| Crystal | Space group | Functional | Result |
|---|---|---|---|
| CaH2CdO2Cl2 | P3m1 | MACE-MPA-0+D3(BJ) (machine-learned potential) | lowest q = 0 optical phonon frequency ν$_{opt}$ (minus sign if imaginary) 36.38 cm-1 |
| orthorhombic NbTi$_{2}$Ge$_{2}$Si$_{4}$ | C222, No. 21 | HSEsol | computed electronic band gap 0.00 eV |